Compound & Space group & System & Method & Remark & Result \\
\hline
Ir2Cu & I4/mcm & (101) surface, 3.5 Å film & GGA-PBEsol & - & mean NN distance 2.482 Å; geometric slab thickness excluding atomic radii 3.180 Å; min. internuclear distance 2.445 Å \\
(010) TaW$_{2}$ surface & Fmmm & t$_{film}$ = 9.2 Å & GGA-PBE & - & γ$_{surf}$ 2.97 J/m² \\
ordered Ge$_{1.5}$Sn$_{0.5}$SiN$_{4}$ & P1 & - & GGA-PBE & - & mixing energy relative to Ge$_{3}$Si$_{3}$N$_{8}$ and Ge$_{3}$Sn$_{3}$N$_{8}$ in the C2 structure 50.16 meV per atom \\
cesium chloride & - & (001) surface slab, approximately 14 Å thick & optB88-vdW & doubtful & calculated E$_{g}$ 3.68 eV \\